Within HSE06@PBE, Ba<sub>2</sub>NBr [R-3m, No. 166] (fixed Ba<sub>2</sub>NCl cell) is found to have a calculated direct gap E<sub>g</sub>,dir of 1.854 eV. Within GGA-PBEsol, Ir<sub>3</sub>Si [Pm-3m, No. 221] (fixed Ni<sub>3</sub>Si cell) is found to have a mean distance to the closest neighbouring atom of 2.447 Å and an average of the 12 shortest interatomic distances from the Ir site of 2.447 Å. Within GGA-PBE, InGaAlN<sub>3</sub> [P3m1, No. 156] ((0001) plane strained biaxially by -2.4%) is found to have a calculated direct gap E<sub>g</sub>,dir of 0.643 eV. Within GGA-PBEsol, ordered PtGe<sub>0.5</sub>Si<sub>0.5</sub> [P4/mmm, No. 123] (fixed Ru<sub>2</sub>GeSi cell) is found to have an ab-plane ρ × λ of 8.150 10⁻¹⁶ Ω m² and a c-axis resistivity–mean free path product of 9.449 10⁻¹⁶ Ω m². Within GGA-PBEsol, TiTaNbC<sub>3</sub> [I4mm, No. 107] is found to have a N(E) within ~0.2 eV of E<sub>F</sub> of 0.326 states/eV per atom, an isotropic shear modulus μ (Hill approximation) of 219.7 GPa, an isotropic Young's modulus in the Voigt–Reuss–Hill (VRH) scheme of 533.7 GPa, an elastic stiffness constant C<sub>11</sub> of 599.0 GPa, an elastic stiffness constant C<sub>12</sub> of 219.2 GPa and an elastic stiffness constant C<sub>13</sub> of 120.1 GPa. MgAl<sub>2</sub>Se<sub>4</sub> [Fd-3m, No. 227] was studied in GGA-PBE, where its average electron effective mass equals 0.37 m_0. hexagonal diamond Si [P6<sub>3</sub>/mmc, No. 194] ((10-10)-plane biaxial strain: +3%, cell clamped out of plane) was studied in GFN1-xTB (tight binding), where its E(ε) − E(0) equals 21.73 meV/atom and its half-trace of the in-plane stress tensor (compression negative) equals 4.687 GPa. α-Ta<sub>2</sub>C [P-3m1, No. 164] (pressure: 3 GPa) was studied in GGA-PBEsol, where its bulk modulus B<sub>0</sub> equals 285 GPa.